First-principles data

r2SCAN predicts that Ti₃AlC₄ in Pm3̄m, no. 221 (temperature: 1500, phases: crystal) has a mean atomic volume of the crystalline phase from first-principles MD at 1500 K of 10.52 Å^3/atom.